{"compound": "amorphous InGaZnO₄ generated with a cooling rate of 3 K/ps", "system": "Zn atom (bonded to 4 O at 1.91 to 2.02 Å), no defects, quench #4", "method": "r²SCAN", "remark": "such values missed their lab check; a learned potential made the glass", "zinc-67 quadrupolar coupling C_Q [MHz]": -17.8, "quadrupolar asymmetry": 0.64}